Simulation summary

Crystal & Symmetry & Case & Method & Remark & Result \\
\hline
MgCd2SSe2 & Cmc21 & (100) surface, 12.6 Å film & HSE06 hybrid DFT & - & computed Eg 2.86 eV \\
TiVZn4 & P4/mmm, No. 123 & - & DFT (PBEsol) & - & elastic tensor component C33 152.0 GPa; elastic tensor component C44 110.2 GPa; Poisson's ratio (Hill) 0.308; vL (polycrystal) 5.260 km/s; vt (polycrystal) 2.769 km/s; Debye temperature from elastic constants 384.4 K \\
Ga5PAs2Sb2 & I-4m2, No. 119 & neutral P antisite on the As site (P_As), 30-site supercell & DD-RSH-CAM & - & computed largest Eg near the Fermi energy 0.766 eV; computed electronic gap between occupied and empty levels 0.766 eV \\
alpha-germanium telluride & - & Ge-site Rh (Rh_Ge), site fraction 1/16 & vdW-DF2 & doubtful: it includes the strain energy of another functional's geometry & substitutional energy 1.87 eV \\
ordered Hf0.75Ti0.25N & P4/mmm, No. 123 & N-site O (O_N) (next to 2 Hf and 4 Ti), site fraction 1/16 & PBEsol+U & - & density of states within about 0.4 eV of the Fermi energy 0.355 states/eV per atom \\
Cr2RhN(11-20) & R3m, No. 160 & t_film = 6.7 Å & r2SCAN+rVV10 & - & net magnetization 1.41 μB/atom \\
Ti3VSi2Ge2 & Pmmm, No. 47 & - & mBEEF & - & density of states within about 0.4 eV of the Fermi energy 0.569 states/eV per atom \\
CaPt4Si2 & P4_2/mnm, No. 136 & neutral vacancy on the Pt sublattice (V_Pt), 28-atom supercell, referenced to the pure elements & OFR2 & doubtful: it includes the strain energy of another functional's geometry & E_form 1.62 eV \\
SrInAlTe4 & - & (100)-oriented film, with a thickness of about 12 Å, orientation given in the ordered crystal's own axes & HISS & - & ionization energy 6.23 eV \\
Sn3GeO8 & Immm & - & HSE06 hybrid DFT & - & E_f -1.70 eV per atom \\
TiNb2Mn3(110) & P4/mmm, No. 123 & t_film = 4.2 Å & r2SCAN meta-GGA & doubtful: it includes the strain energy of another functional's geometry & surface energy γ 2.18 J/m² \\
HfMoO4 & Cmmm, No. 65 & neutral vacancy on the Hf sublattice (V_Hf), 24-site supercell & HSE12s & - & total spin moment per cell 4 μ_B; largest local spin magnetic moment μ_spin 1.068 μ_B \\